r2SCAN meta-GGA gives SmThN2 (space group R-3m) a crystallographic density D_x of 10.15 g/cc, an energy relative to the most stable decomposition products of 1 meV atom⁻¹ and an electronic DOS g(E_F) of 0.28 per eV per atom.
r2SCAN meta-GGA gives BaPtSi (space group P213) a crystallographic density D_x of 8.04 g/cc, an energy relative to the most stable decomposition products of -170 meV atom⁻¹, an atomization energy per atom of 5.21 eV per atom and an electronic DOS g(E_F) of 0.21 per eV per atom.
r2SCAN+rVV10 predicts that MgNi2Bi4 (space group Fmmm) has a crystallographic density D_x of 9.50 g/cc, an energy relative to the most stable decomposition products of 12 meV atom⁻¹, an atomization energy per atom of 3.22 eV per atom and an electronic DOS g(E_F) of 0.51 per eV per atom.
r2SCAN+D4 gives P4N3Cl11 (space group P1) a crystallographic density D_x of 2.02 g/cc.
When Bi2CuO4 (kusachiite, P4/ncc) is measured, the density is 8.64 g/cm³ (X-ray density). r2SCAN meta-GGA gives Bi2CuO4 (space group C2/c) a crystallographic density D_x of 8.38 g/cc, an energy relative to the most stable decomposition products of 40 meV atom⁻¹ and an atomization energy per atom of 3.95 eV per atom.
Measurements on AgCrO2 (R-3m) find a density of 6.63 g/cm³ (delafossite type). r2SCAN+rVV10 predicts that delafossite AgCrO2 (space group R-3m) has a crystallographic density D_x of 6.78 g/cc, an energy relative to the most stable decomposition products of -20 meV atom⁻¹ and an atomization energy per atom of 4.86 eV per atom.
r2SCAN+rVV10 predicts that Cs2P4S11 (space group C2) has a crystallographic density D_x of 2.75 g/cc, an energy relative to the most stable decomposition products of 1 meV atom⁻¹ and an atomization energy per atom of 3.50 eV per atom.
r2SCAN meta-GGA predicts that Cs3Tl3Cr2Te6 (space group P-62m) has a crystallographic density D_x of 4.93 g/cc, an energy relative to the most stable decomposition products of 84 meV atom⁻¹ and an atomization energy per atom of 2.71 eV per atom.
Experiment gives Ca2SiO4 (P21/c) a density of 3.28 g/cm³ (monoclinic (belite)). r2SCAN meta-GGA gives beta-Ca2SiO4 (space group P21/c) a crystallographic density D_x of 3.33 g/cc, an energy relative to the most stable decomposition products of 14 meV atom⁻¹ and an atomization energy per atom of 6.20 eV per atom.
r2SCAN meta-GGA gives Cu2ZnAl3 (space group Cmcm) a crystallographic density D_x of 5.31 g/cc, an energy relative to the most stable decomposition products of 82 meV atom⁻¹, an atomization energy per atom of 3.44 eV per atom and an electronic DOS g(E_F) of 0.32 per eV per atom.
DFT (PBE) gives YIrPtSi2 (space group P4/nmm) a crystallographic density D_x of 10.39 g/cc, an atomization energy per atom of 6.35 eV per atom and an electronic DOS g(E_F) of 0.31 per eV per atom.
r2SCAN+rVV10 predicts that TaF3 (space group P-62m) has a crystallographic density D_x of 7.13 g/cc, an energy relative to the most stable decomposition products of 573 meV atom⁻¹ and an atomization energy per atom of 5.33 eV per atom.
r2SCAN+U gives MnFe3O5 (space group Cmcm) a crystallographic density D_x of 5.46 g/cc and an energy relative to the most stable decomposition products of 52 meV atom⁻¹.
r2SCAN meta-GGA gives Sc2Mn3Al4 (space group I4/mmm) a crystallographic density D_x of 4.09 g/cc, an atomization energy per atom of 3.90 eV per atom and an electronic DOS g(E_F) of 0.38 per eV per atom.
DFT (PBE) gives LiSi2N3 (space group Cc) a crystallographic density D_x of 2.99 g/cc, an energy relative to the most stable decomposition products of 53 meV atom⁻¹ and an atomization energy per atom of 5.50 eV per atom.
r2SCAN+rVV10 gives Pb2(HF2)(PF6)F2 (space group P-1) a crystallographic density D_x of 5.91 g/cc, an energy relative to the most stable decomposition products of -29 meV atom⁻¹ and an atomization energy per atom of 4.13 eV per atom.
r2SCAN meta-GGA predicts that LiMgMnTe3 (space group Cm) has a crystallographic density D_x of 4.10 g/cc, an energy relative to the most stable decomposition products of 120 meV atom⁻¹, an atomization energy per atom of 2.95 eV per atom and an electronic DOS g(E_F) of 0.40 per eV per atom.
r2SCAN+rVV10 predicts that Cs2NiI4 (space group P21/m) has a crystallographic density D_x of 4.49 g/cc, an energy relative to the most stable decomposition products of 26 meV atom⁻¹ and an atomization energy per atom of 2.90 eV per atom.
When GdAlO3 (perovskite, Pnma) is measured, the density is 7.4 g/cm³ (theoretical full density). r2SCAN meta-GGA gives GdAlO3 (space group R-3c) a crystallographic density D_x of 7.50 g/cc, an energy relative to the most stable decomposition products of 10 meV atom⁻¹ and an atomization energy per atom of 6.80 eV per atom.
r2SCAN meta-GGA gives Ti4Ni9Pd3 (space group P-3m1) a crystallographic density D_x of 8.74 g/cc, an energy relative to the most stable decomposition products of 58 meV atom⁻¹, an atomization energy per atom of 5.01 eV per atom and an electronic DOS g(E_F) of 0.19 per eV per atom.
Measurements on NiBe (Pm-3m) find a density of 6.25 g/cm³ (B2). r2SCAN+rVV10 gives B2 NiBe a crystallographic density D_x of 6.53 g/cc, an atomization energy per atom of 4.86 eV per atom and an electronic DOS g(E_F) of 0.53 per eV per atom.
r2SCAN meta-GGA predicts that Na2Fe3O6 (space group C2/m) has a crystallographic density D_x of 4.14 g/cc, an energy relative to the most stable decomposition products of 58 meV atom⁻¹ and an atomization energy per atom of 4.66 eV per atom.
r2SCAN meta-GGA predicts that PbGeF6 (space group Fm-3m) has a crystallographic density D_x of 4.26 g/cc and an atomization energy per atom of 4.14 eV per atom.
DFT (PBE) gives Cs2Ag2HfTe4 (space group P42/mcm) a crystallographic density D_x of 5.63 g/cc, an energy relative to the most stable decomposition products of -100 meV atom⁻¹ and an atomization energy per atom of 3.29 eV per atom.